1. InGa3Al2P6 (C2), neutral In interstitial, 36-atom cell, from the pure elements: HSE06 hybrid DFT (remark: doubtful: it includes the strain energy of another functional's geometry) E_f 4.67 eV
2. MgO10V4 (P-1), neutral missing vanadium atom (6-fold site), supercell size: 30 atoms, reference: pure elements: r2SCAN+D3(BJ)-ATM (remark: doubtful: it includes the strain energy of another functional's geometry) E_f 8.65 eV
3. CuI2O6 (P21/m), neutral missing Cu atom, supercell size: 36 atoms, reference: pure elements: r2SCAN+rVV10 E_f 3.84 eV
4. Al4Fe2Sc (I4/mmm), neutral missing Sc atom, supercell size: 28 atoms, reference: pure elements: DFT (PBEsol) E_f 0.59 eV
5. Cu4GeP3Sr2 (P-4m2), neutral native Ge interstitial, supercell size: 40 atoms, reference: pure elements: HSE06 hybrid DFT (remark: doubtful: it includes the strain energy of another functional's geometry) E_f 3.39 eV
6. L10 CoNi (P4/mmm), neutral O interstitial, 32-atom supercell, Co-rich conditions: N12 (remark: doubtful: it includes the strain energy of another functional's geometry) E_f 0.05 eV
7. Bi3Ca9N2 (P-3m1), neutral missing N atom, supercell size: 28 atoms, reference: pure elements: r2SCAN+SOC (remark: doubtful: it includes the strain energy of another functional's geometry) E_f 4.23 eV
8. AsIn6N2P3 (Cm), neutral missing In atom (site 2 of 4), supercell size: 36 atoms, reference: pure elements: PBEsol+D3(BJ) (remark: doubtful: it includes the strain energy of another functional's geometry) E_f 2.65 eV
9. CMn6N2 (P-31m), neutral missing Mn atom, supercell size: 27 atoms, reference: pure elements: MACE-MPA-0 (machine-learned potential) E_f 1.28 eV
10. Ga3Nb3Sb3Ti7 (P-62m), neutral missing Ti atom (15-fold site), supercell size: 32 atoms, reference: pure elements: PET-OMat-S (machine-learned potential) E_f 1.58 eV
11. MgPd6Zn5 (Cmmm), neutral missing Zn atom (site 3 of 3), supercell size: 36 atoms, reference: pure elements: BEEF-vdW (remark: doubtful: it includes the strain energy of another functional's geometry) E_f 1.10 eV
12. Sc5Co2Ag (Fmmm), neutral Ag-on-Co antisite, 32-atom cell, from the pure elements: r2SCAN meta-GGA E_f 0.27 eV
13. Cd2S3Te3Zn4 (P3m1), neutral missing S atom (next to 1 Cd and 3 Zn), supercell size: 48 atoms, reference: pure elements: DFT-LDA (remark: doubtful: it includes the strain energy of another functional's geometry) E_f 3.19 eV
14. AlLa2Pt4Si3 (C222), neutral missing Pt atom (site 3 of 3), supercell size: 30 atoms, reference: pure elements: r2SCAN meta-GGA E_f 3.47 eV
15. C4GeSi4Sn (Cm), neutral missing C atom (4-fold site), supercell size: 30 atoms, reference: pure elements: r2SCAN meta-GGA E_f 3.79 eV
16. Al3C3Gd (P63/mmc), neutral C-on-Al antisite defect (3-fold site), supercell size: 42 atoms, reference: pure elements: r2SCAN meta-GGA (remark: doubtful: it includes the strain energy of another functional's geometry) E_f 4.67 eV